Computed values

At the PBEsol on r2SCAN+rVV10 geometries level, RP Sr3Ti2O7 ((001) film at -2% biaxial strain, space group Ccce, the ideal Ruddlesden-Popper cell's axes a ≤ b) (remark: not checked against measurements) shows a mean Born effective charge of Sr along a of 2.45 e, a mean Born effective charge of Sr along b of 2.45 e, a mean Born effective charge of Sr along c of 2.68 e, a mean Born effective charge of Ti along a of 7.29 e, a mean Born effective charge of Ti along b of 7.29 e and a mean Born effective charge of Ti along c of 5.58 e.